Calculated properties

Task: estimate the r²SCAN+rVV10 result for an isolated Bi adatom at the A-type step (square microfacet) of Hf(0001) (remark: this method missed its lab check on barriers; the slab's magnetism may be an artefact).
Answer: hopping barrier on the upper terrace 0.088 eV, barrier for descending the step by a hop, from its upper edge 0.794 eV and Ehrlich-Schwoebel barrier by a hop (descent saddle less terrace saddle) 0.742 eV

Q: What does PBEsol give for isolated Au(ads) at step B (triangular microfacet) of Rh(111) (remark: the same calculation in r2SCAN+rVV10 missed its lab check on barriers)?
A: The hopping barrier on the upper terrace is 0.144 eV, the hopping barrier along the step's foot is 0.591 eV, the barrier for descending the step by a hop, from its upper edge is 0.434 eV, the Ehrlich-Schwoebel barrier by a hop (descent saddle less terrace saddle) is 0.263 eV, the barrier for descending the step by exchange, from its upper edge is 0.797 eV and the Ehrlich-Schwoebel barrier by exchange (descent saddle less terrace saddle) is 0.625 eV.

Task: estimate the RPBE result for isolated Au(ads) at step B (triangular microfacet) of Zr(0001) (remark: the same calculation in r2SCAN+rVV10 missed its lab check on barriers; the program warned about an electronic state; the slab's magnetism may be an artefact).
Answer: hopping barrier on the upper terrace 0.129 eV, hopping barrier along the step's foot 0.291 eV, barrier for descending the step by a hop, from its upper edge 0.513 eV, Ehrlich-Schwoebel barrier by a hop (descent saddle less terrace saddle) 0.441 eV, barrier for descending the step by exchange, from its upper edge 0.479 eV and Ehrlich-Schwoebel barrier by exchange (descent saddle less terrace saddle) 0.408 eV

Task: estimate the RPBE result for an isolated Pt adatom at the A-type step (square microfacet) of Ni(111) (remark: the same calculation in r2SCAN+rVV10 missed its lab check on barriers).
Answer: hopping barrier on the upper terrace 0.083 eV, hopping barrier along the step's foot 0.476 eV, barrier for descending the step by a hop, from its upper edge 0.656 eV, Ehrlich-Schwoebel barrier by a hop (descent saddle less terrace saddle) 0.451 eV, barrier for descending the step by exchange, from its upper edge 0.223 eV and Ehrlich-Schwoebel barrier by exchange (descent saddle less terrace saddle) 0.018 eV